First-principles data

r2SCAN+rVV10 predicts that LiTcBr6 (C2/m, No. 12) has a net moment of 0.25 μB per atom.

r2SCAN predicts that Y4Rh3Au (P4/mmm) has a mean Bader charge (Y) of 1.64 e, a mean Bader charge (Rh) of -1.69 e and a mean Bader charge (Au) of -1.47 e.

r2SCAN gives BaNi6B4 (P-3m1, No. 164) an elastic constant (C11) of 193 GPa, an elastic constant (C12) of 160 GPa, an elastic constant (C13) of 87.3 GPa, an elastic constant (C33) of 405 GPa, an elastic constant (C44) of 64.8 GPa and an elastic constant (C14) of -6.5 GPa.

r2SCAN+rVV10 predicts that Y6SbAs2Se3 (C2/m, No. 12) has a shear modulus of 50.4 GPa, a Young's modulus of 125 GPa, a Poisson ratio of 0.24, a density of 5.78 g/cm³, a hydrostatic bulk modulus of 79.3 GPa and a universal anisotropy index of 0.97.